Crystal & Space group & Method & Atomic volume [Å^3/atom] \\
\hline
monoclinic InGa2P3 & Cc, monoclinic & r2SCAN & 21.9 \\
monoclinic Zn2Ga2S5 & C2, monoclinic & r2SCAN & 20.8 \\